First-principles data

With DFT-r2SCAN, we obtain for SrPdCd₄ [P6̄m2, No. 187] a heat of formation of -0.36 eV per atom. With DFT-PBEsol, we obtain for SrIn₂P₂ [R3̄m, No. 166] a heat of formation of -0.62 eV per atom. Calculations on Cu₅Sn [F4̄3m, No. 216] with DFT-HSE06 yield a heat of formation of 0.03 eV per atom. Calculations on Ga3Al2N2P3 [I-4m2] with DFT-PBEsol yield a heat of formation of -0.46 eV per atom. Calculations on PtMn₃B₂ [Fmm2, No. 42] with r²SCAN+rVV10 yield a heat of formation of -0.28 eV per atom. Calculations on CsRbCu2BrCl3 [Cm] with DFT-PBEsol yield a heat of formation of -1.20 eV per atom. Calculations on Pb3MgSe4 [P4/mmm] with DFT-r2SCAN yield a heat of formation of -0.81 eV per atom. With DFT-PBEsol, we obtain for RbLi2Sb [R3m] a heat of formation of -0.54 eV per atom. Calculations on Zr₂SnS₅Se [P3m1, No. 156] with SevenNet-0+D3(BJ) (machine-learned potential) yield a heat of formation of -1.20 eV per atom. Calculations on Sr5CaMg2Ag4 [I4/mmm] with DFT-PBEsol yield a heat of formation of -0.17 eV per atom. With DFT-PBEsol, we obtain for V2Ir3Sn [P4/mmm] a heat of formation of -0.29 eV per atom. With vdW-DF-cx, we obtain for ScTa₅ [P6̄2m, No. 189] (remark: doubtful: it includes the strain energy of another functional's geometry) a heat of formation of 0.31 eV per atom. Calculations on Ni₂PtPd [P4/mmm, No. 123] with DFT-r2SCAN yield a heat of formation of -0.05 eV per atom. With PET-OMat-S (machine-learned potential), we obtain for MgGa₂Se₃Te [P1, No. 1] a heat of formation of -0.70 eV per atom. Calculations on Pd₂SSe [P4̄m2, No. 115] with DFT-r2SCAN yield a heat of formation of -0.41 eV per atom. With PET-OMat-S (machine-learned potential), we obtain for LaNi₄Ag [F4̄3m, No. 216] a heat of formation of -0.20 eV per atom.